DFT results

At the DFT-PBEsol level, MnRuSi₂ [P2₁] shows a mean bond length between the Ru site and its 13 nearest neighbours of 2.633 Å.